Within HSEsol, tetragonal Co2MnPdPt2 (P4mm, tetragonal) is found to have an electronic density of states near the Fermi level (within about 0.2 eV) of 0.341 states/eV per atom, a degree of spin polarisation around EF of -35.55 % and a maximum local spin moment of 3.846 μ_B.
Within rev-vdW-DF2, PdHF6 (C2/m) (-0.75% biaxial strain in the (001) plane) (remark: doubtful: the average over energy may be far from the value at the Fermi level itself, and can even change the other way) is found to have an electronic density of states near the Fermi level (within about 0.2 eV) of 0.782 states/eV per atom.
Within r²SCAN+rVV10, Nb2Mo2CN3 (P3m1) (+1.2% uniaxial strain along [0001]) is found to have an electronic density of states near the Fermi level (within about 0.2 eV) of 0.343 states/eV per atom.
Within HSE06 hybrid DFT, monoclinic BGeSi2 (C2/m, monoclinic) (remark: doubtful: a label or description may not fit the structure that was computed) is found to have an electronic density of states near the Fermi level (within about 0.2 eV) of 0.370 states/eV per atom.
Within rMGGAC, Fe6BGe2 (P-62m) is found to have an electronic density of states near the Fermi level (within about 0.2 eV) of 0.434 states/eV per atom, a degree of spin polarisation around EF of -70.15 % and a maximum local spin moment of 2.569 μ_B.
Within r2SCAN meta-GGA, tetragonal Al2FeIr2MnNb2 (P-4m2, tetragonal) (-0.75% (001) biaxial strain) is found to have an electronic density of states near the Fermi level (within about 0.2 eV) of 0.182 states/eV per atom, a degree of spin polarisation around EF of 75.99 %, a maximum local spin moment of 1.671 μ_B, an elastic strain energy of -51.79 meV atom⁻¹ and an average in-plane normal stress (+ tensile, − compressive) of -2.738 GPa.
Within DFT (PBEsol), A15 IrV3 (Pm-3n, cubic) is found to have an electronic density of states near the Fermi level (within about 0.2 eV) of 0.676 states/eV per atom.
Within r2SCAN meta-GGA, MgCo2BiO6 (R3) (at 16 GPa) is found to have an electronic density of states near the Fermi level (within about 0.2 eV) of 0.346 states/eV per atom.